At the optB88-vdW//rev-vdW-DF2 level, SiHCl3(a) → SiCl3(a) + H(a) on CoSi(100)-Co/Si (remark: the same calculation in rev-vdW-DF2 missed its lab check; it probably has a faster way to split; an earlier saddle may be higher; further bonds break past the saddle) shows an apparent activation barrier, referenced to the gas-phase reactant of -1.04 eV.
According to r²SCAN+rVV10//rev-vdW-DF2, the reaction CH2CHOH* → CH2COH* + H* on Ni(111) (remark: the same calculation in rev-vdW-DF2 missed its lab check) has a forward activation barrier from the adsorbed reactant of 0.47 eV and an apparent activation barrier, referenced to the gas-phase reactant of -0.77 eV.
According to r²SCAN + Landauer transport, Ru(hcp)(0001) / a-TaN, about 15 Å, melt-quenched / Ru(hcp)(0001) (mean across 3 small structures, listed from the bottom, parallel close-packed rows) (remark: this method missed its lab check on sharp joins of pure metals; a learned potential made the glass) has an area-specific resistance of 6.90 fΩ m².
According to r²SCAN molecular dynamics, a primary knock-on oxygen atom in alumina (Al2O3) (corundum, PKA CN = 4 (Al), N = 190 atoms, T = 0 K, impulse ~3° off [0001] and 49° off a PKA→ligand vector, impact parameter b = 0.3 Å for the O atom 4.3 Å ahead, one MD run with E_PKA = 35.7 eV) has a potential energy increase ΔU with respect to the ideal lattice after 2.74 fs of 2.82 eV, a potential energy increase ΔU with respect to the ideal lattice after 3.88 fs of 5.33 eV, a potential energy increase ΔU with respect to the ideal lattice after 5.69 fs of 9.92 eV, a potential energy increase ΔU with respect to the ideal lattice after 8.42 fs of 15.59 eV, a potential energy increase ΔU with respect to the ideal lattice after 12.56 fs of 17.49 eV and a potential energy increase ΔU with respect to the ideal lattice after 18.56 fs of 21.99 eV.
According to LDA on r²SCAN+rVV10 geometries, a free-standing (112) film of 8 cation layers cut from tetragonal (P42/nmc) Hf0.5Zr0.5O2 (indexed on a 3.6 × 3.6 × 5.2 Å cell, Hf and Zr in alternate planes, with 2 H2O taken up on each face per 37 Å² cell) (remark: not checked against measurements; it may have no barrier to the lower form; only metastable) has a total energy referenced to the bulk monoclinic (P21/c) crystal and isolated H2O molecules at T = 0 K of 101.0 meV per cation.
According to r²SCAN on HSE06 geometries, hydrogen at an interstitial site (H_i) in hafnium oxide (HfO2) [No. 29] (charge 0, spin 1/2, about C1 symmetry, nucleus: H with 1 O at 1.05 Å and 3 Hf at 2.30 to 2.54 Å, part of the defect and with the most spin) (remark: this charge is never the stable one; the electron may be partly the host's own) has an isotropic component of the ¹H hyperfine tensor of 70.4 MHz, a T(¹H) (A∥ = A_iso + 2T) of 22.6 MHz and a ∫(ρ↑ − ρ↓) dV over the atom's Voronoi cell of 0.273 electrons.
According to ωB97X-D3(BJ), the reactant complex of the gas-phase ligand exchange Al(CH3CH(CH3)O)(CH3)2 + AlCl3 → Al(CH3CH(CH3)O)(CH3)Cl + Al(CH3)Cl2 (singlet) has an Al–C distance (bond formed in the reaction) of 4.07 Å and an Al–C Mayer BO (bond made in the reaction) of 0.00.
According to LC-ωPBE-D3(BJ)/SMD//B3LYP-D4, peracetic acid (PAA) oxidation of the Si–Si bond of the Si model cluster Si(SiH3)(OH)2–SiH3 in aqueous solution (3 extra explicit H2O, [etchant] = 1 M, multistep oxidation pathway) (remark: this method missed its lab check; the change with temperature is unreliable) has a per-bond log10 TST rate (rate in s⁻¹) for 1 M etchant at T = 80 °C of -2.7.
According to ωB97M-V//PBE0-D3(BJ), the gas-phase reaction [BH2(OiPr)]2 → 2 BH2(OiPr) (remark: not checked against measurements) has an enthalpy change of dissociation at 298 K of 51.4 kJ/mol, a reaction Gibbs energy, ΔrG, at T = 298 K and p = 1 bar of -12 kJ/mol, a reaction Gibbs energy, ΔrG, at T = 500 K and p = 1 bar of -56 kJ/mol and a reaction Gibbs energy, ΔrG, at T = 700 K and p = 1 bar of -99 kJ/mol.
At the B2GP-PLYP-D3(BJ)//ωB97X-D3(BJ) level, the gas-phase dissociative electron attachment e⁻ + SnF2Cl2 → SnFCl2 + F⁻ (remark: not checked against measurements) shows a reaction threshold energy from thermochemistry at 0 K of 1.19 eV.
At the transition-state theory on r²SCAN+rVV10 (no better than guessing on published processes) level, the initial uptake of tricarbonyl(trimethylenemethane)ruthenium after the inhibitor trimethoxy(propyl)silane (100 Pa; a layer with a one-molecule gap in each cell wherever it stays) on amorphous WO3 with 4.1 OH per nm² (a model of tungsten's native oxide) versus amorphous SiO2 with 4.1 OH per nm² (precursor at 10 Pa) (remark: this method missed its lab check on sticking probabilities; first steps on ideal surfaces, not a film's selectivity; one patch of a glass that a learned potential made; the limits are for a further step that takes 1 s or no time; the reference surface relaxed to a lower form; the slab has a lower form; this approach missed its lab check on selectivity; uptake on oxidised W is rough) shows a lower limit of log10 of the uptake rate on oxidized W over that on SiO2 at 150 °C of -4.4, a lower limit of log10 of the uptake rate on oxidized W over that on SiO2 at 250 °C of -5.9, a lower limit of log10 of the uptake rate on oxidized W over that on SiO2 at 350 °C of -6.9, an upper bound of the log10 uptake-rate ratio of oxidised W to SiO2 at 150 °C of 1.0, an upper bound of the log10 uptake-rate ratio of oxidised W to SiO2 at 250 °C of 2.4 and an upper bound of the log10 uptake-rate ratio of oxidised W to SiO2 at 350 °C of 4.2.
According to transition-state theory on r²SCAN+rVV10, the etch step (*N)SiF3 + PF5(g) → *N(PF4) + SiF4(g) (PF5 breaking the last Si-N back bond; once the site has reacted with 2 HF; the site also has a dative bond) on β-Si3N4 (0001) slab with 6.0 surface NH2 and 6.0 surface NH per square nanometer (surface area of 1.50 nm² per cell) (remark: this method missed its lab check on barriers; a higher saddle may lie on the way; other bonds change too; the reference surface relaxed to a lower form) has a log10 of the pseudo-first-order rate constant in s⁻¹ per free site, from the gas at 1 Torr and 25 °C of -20.9, a log10 of the pseudo-first-order rate constant in s⁻¹ per free site, from the gas at 1 Torr and 250 °C of -12.2, a log10 of the pseudo-first-order rate constant in s⁻¹ per free site, from the gas at 1 Torr and 600 °C of -7.3, a log10(k/s⁻¹) from the adsorbed state at 25 °C of -14.7, a log10(k/s⁻¹) from the adsorbed state at 250 °C of -3.9 and a log10(k/s⁻¹) from the adsorbed state at 600 °C of 1.9.